First-principles data

optB88-vdW//r²SCAN+rVV10 run on a-SiO2 (4.1 OH/nm²), reaction [C2H3O2]* + Ru(dmpd)2 → dmpd* + [C2H3O2]Ru(dmpd) (Ru(dmpd)2 = bis(2,4-dimethylpentadienyl)ruthenium) at a full inhibitor layer of acetic acid (bound by AcOH + OH* → C2H3O2* + H2O; 3.4 per nm²), less one molecule per cell,, 1.45 nm² surface unit cell (remark: not checked against measurements; a higher saddle may lie on the way; a lower path may exist; from a constrained structure, not a true saddle; one patch of a glass that a learned potential made; the slab has a lower form) finished: apparent barrier (transition state vs. separated reactants) = 2.91 eV, activation energy from the adsorbed state = 3.97 eV
rev-vdW-DF2//r²SCAN+rVV10 run on clean Ru(0001), reaction HfI4 → HfI4* (between the inhibitors) at a full inhibitor layer of butanal (bound by butanal → C4H7O* + ½ H2; 3.8 per nm²), 1.57 nm² surface unit cell (remark: not checked against measurements; the inhibitors move aside, over an unknown barrier; the top may be a constrained point on the way into the layer) finished: apparent barrier (transition state vs. separated reactants) = -0.26 eV, activation energy from the adsorbed state = 0.28 eV
HSE06-D3(BJ)//r²SCAN+rVV10 run on a-Si3N4 with 4.3 NH2/nm² and 4.3 NH/nm², reaction [C4H10O3Si]H* + MoO2Cl2 → [C4H10O3Si]MoO2Cl* + HCl at a full inhibitor layer of butyltrihydroxysilane (bound by Si(nBu)(OH)3 + NH2* → SiC4H11O3* + NH3; 3.4 per nm²), less one molecule per cell,, 1.16 nm² surface unit cell (remark: not checked against measurements; its edge-sharing tetrahedra may be unusually reactive; one patch of a glass that a learned potential made; the reference layer relaxed to a lower form; the slab has a lower form) finished: apparent barrier (transition state vs. separated reactants) = -0.23 eV, activation energy from the adsorbed state = 1.15 eV, reaction energy to the adsorbed products, relative to the separated reactants = -0.45 eV, reaction energy from the separated reactants to the separated products = -0.40 eV
optB88-vdW//r²SCAN+rVV10 run on clean (100) surface of TiN, reaction Zr(NMe2)4 → C8H23N4Zr* + H* (by C-H scission, on the surface's metal atoms; Zr(NMe2)4 = tetrakis(dimethylamido)zirconium) at a full inhibitor layer of aniline (bound by aniline → C6H6N* + ½ H2; 4.5 per nm²), 1.78 nm² surface unit cell (remark: not checked against measurements; a higher saddle may lie on the way; an unconfirmed saddle) finished: apparent barrier (transition state vs. separated reactants) = 2.15 eV, ΔE‡ shift of the TS level by the inhibitor (inhibited − uninhibited, best site on each) = 4.14 eV
rev-vdW-DF2//r²SCAN+rVV10 run on silicon (100) surface, 2×1 dimer reconstruction, with one hydrogen atom on each dimer atom, reaction [C4H10O3P]* + Ru(tmm)(CO)3 → [C4H10O3P]Ru(tmm)(CO)2* + CO (Ru(tmm)(CO)3 = tricarbonyl(trimethylenemethane)ruthenium) at a full inhibitor layer of butylphosphonic acid (bound by BuPO3H2 + H* → PC4H10O3* + H2; 5.1 per nm²), less one molecule per cell,, 1.18 nm² surface unit cell (remark: not checked against measurements; from a constrained structure, not a true saddle) finished: apparent barrier (transition state vs. separated reactants) = 1.95 eV, activation energy from the adsorbed state = 2.46 eV
r²SCAN+rVV10 run on clean W(110), reaction HfCp(NMe2)3 → C11H22HfN3* + H* (by C-H scission; HfCp(NMe2)3 = (cyclopentadienyl)tris(dimethylamido)hafnium), 1.13 nm² surface unit cell (remark: this method missed its lab check on barriers; crowded by its periodic images) finished: apparent barrier (transition state vs. separated reactants) = -3.21 eV
r²SCAN+rVV10 run on a-HfO2 (6.7 OH/nm²), reaction O-H* + Hf(OtBu)4 → O-Hf(OtBu)3* + tBuOH (Hf(OtBu)4 = tetrakis(tert-butoxo)hafnium) at a full inhibitor layer of bis(dimethylamino)dimethylsilane (bound by SiMe2(NMe2)2 + H* → SiC4H12N* + C2H7N; 1.7 per nm²), 1.19 nm² surface unit cell (remark: not checked against measurements; a higher saddle may lie on the way; a surface atom is drawn up, over an unknown barrier; an unconfirmed saddle; one patch of a glass that a learned potential made) finished: apparent barrier (transition state vs. separated reactants) = 0.59 eV, ΔE‡ shift of the TS level by the inhibitor (inhibited − uninhibited, best site on each) = 2.67 eV
rev-vdW-DF2 on r²SCAN+rVV10 geometries run on amorphous silicon nitride with excess silicon and 13 at.% incorporated H (SiN:H, simulated as Si52N56H16), reaction Si-N + H2 → Si-H + H-N of one molecule with one Si-N bond, lowest obtained in a survey of bonds of the same type (remark: barely checked against measurements; the glass is a bond-switching model; probably about 0.2 eV too low, to judge by coupled cluster on molecules) finished: reaction barrier measured from the free molecule and the empty glass = 1.32 eV
HSE06-D3(BJ)//r²SCAN+rVV10 run on a-Al2O3 (7.2 OH/nm²), reaction O-H* + MoO2Cl2 → O-MoO2Cl* + HCl at a full inhibitor layer of methanethiol (bound by MeSH + OH* → CH3S* + H2O; 4.5 per nm²), less one molecule per cell,, 1.11 nm² surface unit cell (remark: not checked against measurements; an unconfirmed saddle; one patch of a glass that a learned potential made; the slab has a lower form) finished: apparent barrier (transition state vs. separated reactants) = -0.11 eV, activation energy from the adsorbed state = 1.53 eV
PBE0-D3(BJ) on r²SCAN+rVV10 geometries run on organosilicate glass (SiCOH) with two methyl groups to three Si (modelled as Si27C18O45H54), reaction Si-O + NH3 → Si-NH2 + H-O of one molecule with one Si-O bond, at one 1.63 Å bond picked for a low transition state, with the attacked Si bonded to 4 O, and the leaving O to 2 Si at an angle of 126° to the bond (remark: barely checked against measurements; the glass is a bond-switching model; probably about 0.2 eV too low, to judge by coupled cluster on molecules) finished: reaction barrier measured from the free molecule and the empty glass = 0.98 eV, barrier height from the molecule's lowest-energy configuration adjacent to the bond = 1.36 eV
r²SCAN+rVV10 run on a-TiO2 (4.1 OH/nm²), reaction O-H* + Ru(tmm)(CO)3 → O-Ru(CO)3(tmm·H)* (Ru(tmm)(CO)3 = tricarbonyl(trimethylenemethane)ruthenium) at a full inhibitor layer of acetic acid (bound by AcOH + OH* → C2H3O2* + H2O; 4.1 per nm²), less one molecule per cell,, 1.46 nm² surface unit cell (remark: not checked against measurements; one patch of a glass that a learned potential made) finished: apparent barrier (transition state vs. separated reactants) = 0.27 eV, activation energy from the adsorbed state = 1.06 eV, ΔE‡ shift of the TS level by the inhibitor (inhibited − uninhibited, best site on each) = -0.02 eV, reaction energy to the adsorbed products, relative to the separated reactants = -1.02 eV
rev-vdW-DF2//r²SCAN+rVV10 run on clean Cu(111), reaction HfCp(NMe2)3 → C11H22HfN3* + H* (by C-H scission; HfCp(NMe2)3 = (cyclopentadienyl)tris(dimethylamido)hafnium) at a full inhibitor layer of 2,2,6,6-tetramethyl-3,5-heptanedione (enol) (bound by Hthd → C11H19O2* + ½ H2; 1.3 per nm²), less one molecule per cell,, 1.48 nm² surface unit cell (remark: not checked against measurements; the inhibitors move aside, over an unknown barrier) finished: apparent barrier (transition state vs. separated reactants) = -0.50 eV, activation energy from the adsorbed state = 0.70 eV, ΔE‡ shift of the TS level by the inhibitor (inhibited − uninhibited, best site on each) = -0.16 eV
r²SCAN+rVV10 run on hydroxylated m-ZrO2(-111) surface (4.5 bridging OH/nm²), reaction O-[C4H12NSi]* + HfCl4 → O-HfCl3* + [C4H12NSi]Cl* at a full inhibitor layer of bis(dimethylamino)dimethylsilane (bound by SiMe2(NMe2)2 + H* → SiC4H12N* + C2H7N; 2.3 per nm²), less one molecule per cell,, 1.33 nm² surface unit cell (remark: not checked against measurements) finished: apparent barrier (transition state vs. separated reactants) = -0.83 eV, activation energy from the adsorbed state = 2.46 eV, reaction energy to the adsorbed products, relative to the separated reactants = -1.86 eV
r²SCAN on r²SCAN+rVV10 geometries run on Si2N2O in the amorphous state, reaction Si-O + HCl → Si-Cl + H-O of one molecule with one Si-O bond, single typical site: bond length 1.6 Å, Si under attack with 3 O and 1 N neighbors, departing O with 2 Si neighbors and a bond angle of 145° (remark: barely checked against measurements; a learned potential made the glass; other bonds change too; probably about 0.2 eV too low, to judge by coupled cluster on molecules; the attacked bond doesn't fully break) finished: reaction barrier measured from the free molecule and the empty glass = 3.61 eV, barrier height from the molecule's lowest-energy configuration adjacent to the bond = 1.24 eV